At the r²SCAN level, a thin film exposing the (110) face of MnPd4Cu4 (around 11 Å in thickness, indices relative to the ordered structure's axes, outermost Cu exchanged for Ag) shows a workfunction of 4.73 eV. According to HSE, the (110) surface of KNa4I5 (I4/mmm) (9.8 Å film) has a valence band maximum below the vacuum level of 6.49 eV. At the GGA-PBEsol level, neutral In_K in K2NaInAs2 (C2/c) (24-atom supercell, elemental reference states) shows an E_f of 1.32 eV. According to HSE, Sn substituting for Sb in Sc4C2SbP (P-6m2) (1 in 4) (remark: doubtful: it includes the strain energy of another functional's geometry) has an energy of substitution of 0.23 eV. At the HISS level, Au4Cu4In (I4/m) shows an electronic DOS in a window of about ±0.2 eV centered on the Fermi energy of 0.183 states/eV per atom. According to GGA-PBEsol, In_Sn (next to 6 S) in Sn3PtS7Se (Cm) (1-in-6 replacement) (remark: doubtful) has an energy of substitution of 0.78 eV. At the HSE level, Fe3CoNi(110) surface (P4mm) (film 6.9 angstroms in thickness) shows a theoretical bandgap energy of 0.00 eV. At the r²SCAN level, BeGaSiN3 (Cc) shows an effective mass of electrons of 0.37 mₑ.